- trigonal PdNiIn₃ [P3̄m1, No. 164], (112̄0) surface plane, 8.9-Å-thick slab: DFT-HSE06 work function 4.35 eV
- tetragonal V₄Co₅ [I4/mmm, No. 139], (100) surface plane, 7.6-Å-thick slab: GAM work function 3.94 eV
- trigonal Ni₂AgCuIn₂ [P3m1, No. 156], (112̄0) surface plane, 8.7-Å-thick slab: DFT-PBEsol work function 4.47 eV
- orthorhombic Ti₂NbSi₆ [C222, No. 21], (001) surface plane, 13.1-Å-thick slab: DFT-HSE06 work function 3.79 eV